Calculated properties

Within ωB97X-D3(BJ), gaseous ZnEt(OSiH3)⁻ (doublet, anion of: ethyl(siloxo)zinc) is found to have a distance between the central Zn atom and a coordinating C atom of 2.042 angstrom, a Zn–O distance of 1.936 angstrom and a ∠C–Zn–O of 116 degrees. gaseous ZnMe(OEt) was studied in PBE0-D3(BJ), where its interatomic distance between the central zinc atom and the carbon atom of the ligand equals 1.904 angstrom, its interatomic distance between the central zinc atom and the oxygen atom of the ligand equals 1.768 angstrom, its q_IAO of the central Zn equals 1.28 e and its QTAIM atomic charge q(Zn) at the central atom equals 0.99 e. Within ωB97X-D3(BJ), the activated complex in the gas-phase protolytic reaction between Zn(CH3)2 and N2H4 that yields Zn(NH2NH)(CH3) and CH4 (singlet reaction channel) is found to have a distance between the Zn and C atoms of the bond being broken of 2.24 angstrom, a MBO of the breaking Zn–C bond of 0.48, a distance between the H and N atoms of the bond being broken of 1.32 angstrom, a MBO of the breaking H–N bond of 0.36, a distance between the Zn and N atoms of the bond being made of 2.02 angstrom and a Zn–N Mayer bond order (forming bond) of 0.54. gaseous ZnEt2(NH2Me) was studied in PBE0-D3(BJ), where its interatomic distance between the central zinc atom and the carbon atom of the ligand equals 1.970 angstrom, its interatomic distance between the central zinc atom and the nitrogen atom of the ligand equals 2.311 angstrom, its q_IAO of the central Zn equals 1.21 e and its QTAIM atomic charge q(Zn) at the central atom equals 0.85 e. Within ωB97X-D3(BJ), gaseous ZnEt(OSiMe3) (name: ethyl(trimethylsiloxo)zinc) is found to have a distance between the central Zn atom and a coordinating C atom of 1.934 angstrom, a Zn–O distance of 1.773 angstrom and a ∠C–Zn–O of 179 degrees. gaseous ZnMePh was studied in PBE0-D3(BJ), where its interatomic distance between the central zinc atom and the carbon atom of the ligand equals 1.921 angstrom, its q_IAO of the central Zn equals 1.18 e and its QTAIM atomic charge q(Zn) at the central atom equals 0.83 e. gaseous Zn(vinyl)2⁻ (doublet, anion of: divinylzinc) was studied in ωB97X-D3(BJ) (remark: the ion is at best metastable), where its distance between the central Zn atom and a coordinating C atom equals 2.022 angstrom and its angle subtended at Zn by two C atoms equals 126 degrees. Within ωB97X-D3(BJ), gaseous ZnMe(O2CH) (name: (formato)(methyl)zinc) is found to have a distance between the central Zn atom and a coordinating C atom of 1.937 angstrom, a distance between the central Zn atom and a coordinating O atom of 2.065 angstrom, a ∠C–Zn–O of 148 degrees and an angle subtended at Zn by two O atoms of 64 degrees. Within ωB97X-D3(BJ), gaseous ZnEt(NEt2)⁺ (doublet, cation of: (diethylamido)(ethyl)zinc) is found to have a distance between the central Zn atom and a coordinating C atom of 1.927 angstrom, a Zn–N distance of 1.957 angstrom and a ∠C–Zn–N of 178 degrees. Within PBE0-D3(BJ), gaseous ZnMe(OMe) is found to have an interatomic distance between the central zinc atom and the carbon atom of the ligand of 1.904 angstrom, an interatomic distance between the central zinc atom and the oxygen atom of the ligand of 1.765 angstrom, a q_IAO of the central Zn of 1.28 e and a QTAIM atomic charge q(Zn) at the central atom of 0.99 e. the reactant complex of the gas-phase protolysis Zn(C2H5)2 + N2H4 → Zn(NH2NH)(C2H5) + C2H6 (singlet) was studied in ωB97X-D3(BJ), where its zinc–carbon distance for the bond that the reaction cleaves equals 1.99 angstrom, its Mayer bond order (MBO) of the Zn–C bond cleaved during the reaction equals 0.93, its hydrogen–nitrogen distance for the bond that the reaction cleaves equals 1.01 angstrom, its Mayer bond order (MBO) of the H–N bond cleaved during the reaction equals 0.98, its Zn–N separation for the bond created by the reaction equals 2.32 angstrom and its Mayer bond index of the Zn-N bond that the reaction creates equals 0.24. gaseous ZnMe(NHtBu)⁻ (doublet, anion of: (tert-butylamido)(methyl)zinc) was studied in ωB97X-D3(BJ) (remark: the ion is at best metastable), where its distance between the central Zn atom and a coordinating C atom equals 2.014 angstrom, its Zn–N distance equals 1.915 angstrom and its ∠C–Zn–N equals 135 degrees. Within ωB97X-D3(BJ), gaseous ZnMe(OtBu)⁻ (doublet, anion of: (tert-butoxo)(methyl)zinc) (remark: the ion is at best metastable) is found to have a distance between the central Zn atom and a coordinating C atom of 2.040 angstrom, a Zn–O distance of 1.916 angstrom and a ∠C–Zn–O of 127 degrees. Within ωB97X-D3(BJ), the reactant complex of the gas-phase ligand exchange Al(CH3CH(CH3)O)(CH3)2 + Zn(C2H5)2 → Al(CH3CH(CH3)O)(C2H5)(CH3) + Zn(C2H5)(CH3) (singlet) is found to have a Zn–C separation for the bond created by the reaction of 3.85 angstrom and a Mayer bond index of the Zn-C bond that the reaction creates of 0.00. Within PBE0-D3(BJ), gaseous ZnMe(SiH3) is found to have an interatomic distance between the central zinc atom and the carbon atom of the ligand of 1.936 angstrom, an interatomic distance between the central zinc atom and the silicon atom of the ligand of 2.356 angstrom, a q_IAO of the central Zn of 1.07 e and a QTAIM atomic charge q(Zn) at the central atom of 0.55 e. gaseous Zn(tBu)Cl was studied in PBE0-D3(BJ), where its interatomic distance between the central zinc atom and the carbon atom of the ligand equals 1.951 angstrom, its interatomic distance between the central zinc atom and the chlorine atom of the ligand equals 2.098 angstrom, its q_IAO of the central Zn equals 1.18 e and its QTAIM atomic charge q(Zn) at the central atom equals 0.90 e. gaseous ZnCp⁻ (singlet, anion of: (cyclopentadienyl)zinc) was studied in ωB97X-D3(BJ), where its distance between the central Zn atom and a coordinating C atom equals 2.767 angstrom. gaseous ZnEt(NHMe)⁺ (doublet, cation of: ethyl(methylamido)zinc) was studied in ωB97X-D3(BJ), where its distance between the central Zn atom and a coordinating C atom equals 1.929 angstrom, its Zn–N distance equals 1.972 angstrom and its ∠C–Zn–N equals 179 degrees. Within PBE0-D3(BJ), gaseous [Zn(vinyl)Cl]2 is found to have an interatomic distance between the central zinc atom and the carbon atom of the ligand of 1.914 angstrom, a shortest center-to-ligand Zn-Cl distance of 2.274 angstrom, a longest Zn-Cl bond length, centre to ligand of 2.345 angstrom, a q_IAO of the central Zn of 1.27 e, a QTAIM atomic charge q(Zn) at the central atom of 1.00 e and a central atom–central atom distance of 3.196 angstrom. gaseous Zn(C2H5)F was studied in PBE0-D3(BJ), where its distance from the Zn center to the coordinated C atom equals 1.913 angstrom, its distance from the Zn center to the coordinated F atom equals 1.744 angstrom, its q_IAO(Zn) of the central atom equals 1.29 e and its partial atomic charge of the central Zn by Bader partitioning equals 1.02 e. Within PBE0-D3(BJ), gaseous ZnEtCl is found to have an interatomic distance between the central zinc atom and the carbon atom of the ligand of 1.925 angstrom, an interatomic distance between the central zinc atom and the chlorine atom of the ligand of 2.094 angstrom, a q_IAO of the central Zn of 1.21 e and a QTAIM atomic charge q(Zn) at the central atom of 0.91 e. gaseous ZnEtF⁻ (doublet, anion of: ethylfluorozinc) was studied in ωB97X-D3(BJ) (remark: the ion is at best metastable), where its distance between the central Zn atom and a coordinating C atom equals 2.046 angstrom, its Zn–F distance equals 1.892 angstrom and its ∠C–Zn–F equals 119 degrees. Within ωB97X-D3(BJ), gaseous ZnMe(SH) (name: methyl(sulfanyl)zinc) is found to have a Zn–C distance of 1.934 angstrom, a Zn–S distance of 2.171 angstrom and a ∠C–Zn–S of 179 degrees. Within ωB97X-D3(BJ), the gas-phase formation of Zn(CH3)Cl and SiH2ClCH3 from Zn(CH3)2 and SiH2Cl2 via ligand exchange is found to have a Zn–C bond distance (reacting bond, first reactant) of 1.94 angstrom, a MBO(Zn–C) for the reacting bond in the first reactant of 1.01, a first reactant's Hirshfeld charge on zinc of 0.48 e, a length of the reacting Si–Cl bond in the second reactant of 2.04 angstrom, a Mayer bond order of the reacting Si-Cl bond in the second reactant of 1.18 and a Hirshfeld (stockholder) charge of silicon in the second reactant of 0.35 e.